First-principles data

Q: What does r²SCAN+rVV10 give for the etch step *Ga + *NH + HF(g) + HF(g) → *Ga-F + *NH-H + HF(g) (HF splitting its H-F bond over Ga and NH, with a second HF as the proton's relay) on (NH2 + H)/GaN(10-10) (1 NH2 per top Ga site, 1 H per top N site) (0.99 nm² surface cell) (remark: not checked against measurements; a higher saddle may lie on the way; other bonds change too; the products lie above the transition state; the saddle covers only a later part of the step; the saddle may be that of another motion)?
A: The activation barrier with respect to the path's initial configuration is 0.04 eV, the energy of the transition state with respect to the infinitely separated reactants is -2.07 eV and the effective barrier (largest energy rise from an earlier to a later state along the pathway, including desorption) is 1.76 eV.

Q: What does r²SCAN+rVV10 give for the band of the bend of CH bonded to two C and Pt (the 7th highest in wavenumber of 7 such; 2 modes per cell) at the reacting site after the step Pt(MeCp)Me3 → Pt(MeCp)Me2* + Me* on Ru(0001), with a quarter layer of O in hcp hollows (2×2) (1.0 nm² cell) (remark: such values missed their lab check in r2SCAN+rVV10; the product may have lower forms)?
A: The ω_harm (lowest mode of the band) is 794 cm-1 and the upper end of the band's harmonic frequency range is 802 cm-1.

Q: What does TASK give for interstitial H near the interface of GeO2 on Ge(001) (0.1 Å into the Ge from interface 2, bonded to 1 O at charge +1, bonded to 1 O at charge -1) (remark: one site in one model; the H stays a proton, with its electrons on the stack's own atoms; the same calculation in HSE06 missed its lab check)?
A: The effective correlation energy U for defect charge q = 0 is -0.55 eV.

Task: estimate the HSE06 on r²SCAN geometries result for an H atom (neighbours Ga at 1.57 Å (which has 3 O), In at 2.03 Å (4 O); nearest O at 2.59 and 2.65 Å) at an O vacancy holding one H (charge -1; as H on metal; the missing O was bonded to 1 In and 2 Ga; nearest metals In at 1.7 Å, Ga at 1.9 Å, Ga at 2.4 Å, In at 3.2 Å and Ga at 3.4 Å) in amorphous In-Ga oxide (In:Ga = 2:1) (remark: such values missed their lab check, which had only other elements; a learned potential made the glass; it may ionize in a larger cell; metals trap two of the electrons, and in HSE06 such forms are almost never as stable as charge +1).
Answer: NQCC C_Q for ²H 0.091 MHz and asymmetry parameter of the nuclear quadrupole interaction 0.09